Calculated properties

- bare r-GeO2(110) (r = rutile), reaction Ge* + 2 BCl3(g) → [2 B in Ge's place, with 2 Cl adsorbed]* + GeCl4(g) at a top Ge atom (originally bonded to 5 O), lateral cell area of 1.43 nm²: rev-vdW-DF2//r2SCAN+rVV10 (remark: not checked against measurements; sensitive to the slab's thickness) reaction energy of the conversion -2.80 eV